crystal  space group  method  remark  computed band gap [eV]  measured
MoTe4Br  P-1  HSE06 hybrid DFT  -  1.32  -
cubic antiperovskite Ba$_{3}$SbN  -  r²SCAN+rVV10  -  0.00  -
WAl$_{3}$B$_{8}$  Fmmm, No. 69  r2SCAN meta-GGA  -  0.00  -
Li$_{2}$MgZrO$_{4}$  I-4m2, No. 119  GW (G₀W₀@r²SCAN)  -  5.64  -
CuGaSnSe4  I-4  DD-r²SCANH with spin-orbit coupling  -  1.35  CuGaSnSe4 (tetragonal): band gap = 1.42 eV
phosphorus triiodide  R3, No. 146  HSE06 hybrid DFT  -  2.69  -
Li$_{2}$MgF$_{4}$  P4$_{1}$22, No. 91  r2SCAN meta-GGA  -  8.72  -
BaCa3Hg4  P4/mmm  r2SCAN meta-GGA  -  0.00  -
tetragonal double perovskite Sr₂CdWO₆  -  HSE06 hybrid DFT  -  4.71  -
AgZn$_{2}$  Fd-3m, No. 227  r2SCAN meta-GGA  -  0.00  -
LiSeH  P4$_{1}$, No. 76  G0W0 with spin-orbit coupling  -  5.22  -
LiDyO$_{2}$  P2$_{1}$/c, No. 14  r2SCAN meta-GGA  4f levels left out  4.65  -